DFT results

Q: What does rev-vdW-DF2 give for a film with its surfaces parallel to the (110) planes of HfTiNbSn intermetallic (approx. thickness 12 Å, Al instead of the outermost Sn)?
A: The workfunction is 4.61 eV.

Task: estimate the r²SCAN result for Fe$_\text{Zn}$ (site 2 of 2) in MgCd$_{2}$Zn$_{2}$O$_{5}$ (magnesium cadmium zinc oxide) [Cm, monoclinic] (substituted fraction x = 1/6) (remark: doubtful: the moment doesn't fit the electron count, so bands are partly filled on this k-mesh).
Answer: net spin magnetisation per cell 4.937 μB and maximum atom-resolved spin moment 3.813 μB

Q: What does r²SCAN+SOC give for neutral Vac$_\text{Pt}$ in Ba$_{2}$PtPdGa$_{6}$ intermetallic [R$\bar{3}$m, rhombohedral] (supercell size: 40 atoms)?
A: The density of states within about 0.4 eV of the Fermi energy is 0.331 states/eV per atom.

Task: estimate the BEEF-vdW result for a neutral Cu vacancy (site 1 of 2) in SrCu [Pnma] (32-atom cell).
Answer: density of states within about 0.4 eV of the Fermi energy 0.583 states/eV per atom